Simulation summary

At the HSE06 on r²SCAN geometries level, a Ga atom (bonded to 4 O; 3.69 Å from the defect) at an O vacancy (charge 0; the missing O was bonded to 2 Ga and 1 Zn; nearest metals Ga at 1.5 Å, Ga at 1.6 Å, Zn at 1.9 Å, Zn at 3.1 Å and Ga at 3.7 Å) in amorphous InGaZnO₄ with a low mass density of 5.24 g cm⁻³ (remark: such values missed their lab check; a learned potential made the glass) shows a quadrupole coupling C_Q of ⁷¹Ga of -13.0 MHz.